Computed values

crystal & symmetry & system & functional & remark & net p spin on the atom (in its PAW sphere) [electrons] \\
\hline
bixbyite In$_{2}$O$_{3}$ & Ia$\bar{3}$ & N-Mg pair (N$_\text{O}$–Mg$_\text{In}$), charge +1, spin 1/2, on the In site with 6 O at a mean 2.19 Å, about C1 symmetry, nucleus: N with 1 O at 1.37 Å, 2 In at 2.27 to 2.29 Å and 1 Mg at 2.34 Å, part of the defect and with the most spin & HSE06 & - & 0.456 \\
monoclinic ZrO2 & P21/c & N on O's site next to Ta on Zr's site, charge +1, spin 1/2, on the O site with 3 Zr at a mean 2.09 Å, about C1 symmetry, nucleus: N with 1 Ta at 2.03 Å and 2 Zr at 2.18 to 2.25 Å, part of the defect and with the most spin & HSE06 & this charge is never the stable one & 0.516 \\
rutile SnO$_{2}$ & - & Pd on the Sn site, charge +1, spin 1/2, about C2v symmetry, nucleus: O with 1 Pd at 1.95 Å and 2 Sn at 2.27 Å, with the most spin & HSE06 & - & 0.635 \\
zircon-type ZrSiO$_{4}$ & - & vacancy-P pair (V$_\text{Zr}$–P$_\text{Si}$), charge 0, spin 1/2, about C1 symmetry, nucleus: O with 1 Si at 1.70 Å and 1 Zr at 2.38 Å, with the most spin & HSE06 & this charge is never the stable one & 0.703 \\
BN & F-43m & Zn on B's site, charge 0, spin 1/2, about C3v symmetry, nucleus: N with 3 B at 1.53 Å and 1 Zn at 1.86 Å, with the most spin & HSE06 & - & 0.301 \\
m-HfO$_{2}$ & - & Cu-Ca pair (Cu$_\text{i}$–Ca$_\text{Hf}$), charge +2, spin 1/2, about C1 symmetry, nucleus: O with 3 Hf at 2.02 to 2.11 Å, 4.91 Å from the atom with the most spin & HSE06 & - & 0.017 \\
beta-Si3N4 & P63/m & interstitial Rh, charge +2, spin 1/2, about Ci symmetry, nucleus: N with 3 Si at 1.75 to 1.76 Å and 1 Rh at 2.49 Å, 2.49 Å from the atom with the most spin, mean of 2 alike & HSE06 & - & 0.066 \\
ordered Hf$_{0.5}$Zr$_{0.5}$O$_{2}$ & Pc & H-W pair (H$_\text{i}$–W$_\text{Hf}$), polar orthorhombic phase, Hf and Zr in alternate (001) planes, charge +1, spin 1, about C1 symmetry, nucleus: O with 1 H at 0.97 Å, 1 W at 2.13 Å, 1 Hf at 2.27 Å and 1 Zr at 2.36 Å, 2.13 Å from the atom with the most spin & HSE06 & - & 0.001 \\
MgO & Fm-3m & Pt on Mg's site, charge -1, spin 1/2, about D4h symmetry, nucleus: O with 5 Mg at 1.99 to 2.13 Å and 1 Pt at 2.25 Å, 2.25 Å from the atom with the most spin, mean of 4 alike & HSE06 & - & 0.054 \\
rutile GeO2 & P42/mnm & Tc on Ge's site, charge +1, spin 1, about C2h symmetry, nucleus: O with 2 Ge at 1.88 to 1.92 Å and 1 Tc at 1.94 Å, 1.94 Å from the atom with the most spin, mean of 2 alike & HSE06 & the ground state is unsure & 0.058 \\
alpha-Al2O3 & R-3c & Ga on Al's site next to Y on Al's site, charge +1, spin 1/2, about C1 symmetry, nucleus: O with 3 Al at 1.87 to 2.00 Å, with the most spin & HSE06 & - & 0.574 \\
AlN & - & Pt on the Al site, charge +1, spin 1, about C3v symmetry, nucleus: N with 3 Al at 1.94 Å and 1 Pt at 2.03 Å, 2.03 Å from the atom with the most spin & HSE06 & - & 0.014 \\
hexagonal La2O3 & P-3m1 & Al on La's site next to Y on La's site, charge +1, spin 1/2, about C1 symmetry, nucleus: O with 1 O at 2.47 Å, 1 Y at 2.47 Å and 4 La at 2.58 to 3.17 Å, with the most spin & HSE06 & a lower, rearranged state exists & 0.627 \\
sinoite (Si$_{2}$N$_{2}$O) & - & Bi on the Si site, charge 0, spin 1/2, about C1 symmetry, nucleus: N with 2 Si at 1.70 to 1.71 Å and 1 Bi at 2.10 Å, 3.35 Å from the atom with the most spin & HSE06 & - & 0.061 \\
InGaZnO4 & P2/m & Re on Ga's site, Ga and Zn ordered in rows, charge +2, spin 1, about Cs symmetry, nucleus: O with 1 Re at 1.96 Å and 3 In at 2.25 to 2.31 Å, 1.96 Å from the atom with the most spin & HSE06 & - & 0.064 \\
wurtzite GaN & P63mc & B on Ga's site next to interstitial Be, charge +1, spin 1/2, about Cs symmetry, nucleus: N with 1 B at 1.64 Å, 1 Be at 1.80 Å and 3 Ga at 2.04 to 2.11 Å, 1.64 Å from the atom with the most spin, mean of 2 alike & HSE06 & this charge is never the stable one & 0.026 \\